DFT results

When InGa₃O₆ [Cm, #8] is calculated with DFT-r2SCAN, the electron-phonon contribution to the band gap temperature coefficient at 300 K (fixed lattice) is -0.74 meV/K, the fixed-lattice el-ph contribution to ΔEg(ZPR) is -425 meV and the fixed-lattice el-ph ΔEg(300 K) including ZPR is -560 meV.
When Ca₆Ni₅O₁₅ [P2₁, #4] (T = 600 K) is calculated with r²SCAN+U, the lattice thermal conductivity κL is 2.2 W/mK, the isotopically pure lattice thermal conductivity is 2.2 W/mK, the lattice thermal conductivity of a polycrystal with 100 nm grains is 2.0 W/mK, the lattice contribution to the thermal diffusivity is 0.65 mm²/s, the heat capacity at constant volume (Cv) is 3.38 MJ/(m³ K) and the heat-capacity-weighted anharmonic linewidth (% of frequency) is 5.0.